AgOsO3 (F-43m)
functional: r2SCAN meta-GGA
highest magnetic moment on any atom: 1.00 Bohr magnetons
μ0M: 0.00 T
unsigned degree of spin polarisation at EF: 0.00 %
magnetic energy difference ΔE = E_other − EFM (lowest-energy other order): -114.1 meV per magnetic atom

Be3TeSe2 (Imm2)
functional: r²SCAN+rVV10
K0: 73 GPa

Li3SrAlO4 (P-1)
functional: r²SCAN+rVV10
K0: 94 GPa

lithium calcium orthophosphate(100) surface (I-4)
functional: r2SCAN meta-GGA
ionisation energy: 7.61 eV

Cs2Ca6Au2PbSb3 (P4mm)
functional: r²SCAN+rVV10
shear modulus: 13 GPa
elastic modulus (E): 33 GPa

CoSc3O6 (R-3)
functional: r2SCAN meta-GGA
ρ_calc: 4.39 g/cm³
energy relative to competing phases: 21 meV atom⁻¹
crystal binding energy relative to isolated atoms: 6.59 eV per atom

LiMg2Ni(331) surface (Fm-3m), spin-unpolarized
functional: r2SCAN meta-GGA
surface formation energy: 1.04 J m-2

bismuth trioxide (Pa-3)
functional: r²SCAN+rVV10
ρ_calc: 8.76 g/cm³
energy relative to competing phases: 42 meV atom⁻¹
crystal binding energy relative to isolated atoms: 4.03 eV per atom
observed: Bi2O3 (P21/c): cohesive energy 1735.6 kJ/mol (298 K, enthalpy of atomisation at 298.15 K); Bi2O3 (bismite, P21/c): density 9 g/cm³